Simulation summary

HSEsol predicts that PbSSeZn [P3m1, No. 156] has a theoretical lowest direct band-gap energy E_dir of 2.012 eV.

DFT-PBE gives BaO9Sr2Ti3 [P-3m1, No. 164] a formation energy per atom of -3.13 eV/atom.

rigid-ion Morse (force field) predicts that O2Ti-II [Pbcn, No. 60] (uniaxial strain ∥ [001]: -1.5%, transverse dimensions constant) (remark: without LO-TO splitting) has a top zone-centre optical mode of 868 cm⁻¹. As measured, unstrained O2Ti (rutile, P42/mnm) has a highest zone-centre phonon of 826 cm⁻¹ (single crystal, B2g mode).

GFN1-xTB (tight binding) gives SSeW [P-3m1, No. 164] ((0001) plane strained biaxially by -2%) a hole conductivity effective mass (directional harmonic mean) of 0.854 m₀, a ΔE vs. the undeformed cell of 10.17 meV atom⁻¹ and a mean in-plane stress σ∥ (positive = tensile) of -4.743 GPa.

PW91 gives ScTaO4 [P-4m2] (on the lattice of VTaO4) a hole conductivity effective mass (directional harmonic mean) of 1.092 m₀.

PBEsol+D3 predicts that a sheet of CuSn3O4 (+6% uniaxial strain in its plane, at right angles to a shortest lattice vector) has a theoretical band gap of 0.00 eV.

DFT-PBE gives PbSn [I-4m2, No. 119] a cell parameter a of 6.117 Å, a cell length c of 3.306 Å, a mass per unit volume of 8.750 g/cm³, an average nearest-neighbor distance ⟨dNN⟩ of 3.168 Å and a d_min(Pb–any atom) of 3.168 Å.

DFT-PBEsol predicts that CoGaNa2O4 [C2/m, No. 12] (uniaxially strained by +0.8% along [010]) has a first-shell Ga bond distance (max.) of 2.012 Å and a mean strain normal to the load axis of -0.175 %.

PBE+U gives Al18ErEu4Rh6 [F-43m, No. 216] a cell parameter a of 13.22 Å.

revPBE+D3(BJ) gives Ca2Cl7K3 [I4/mmm, No. 139] a theoretical lowest direct band-gap energy E_dir of 5.285 eV.

DFT-PBE gives O4TaTi [P-4m2, No. 115] (constrained to the ScTaO4 lattice) a magnetic moment of 0.15 Bohr magnetons per atom.

DFT-PBE predicts that SSn3Te2 [P-3m1, No. 164] (ordered P-3m1 structure with 33% unlike-atom pairs) has an average volume per atom of 30.0 Å^3/atom.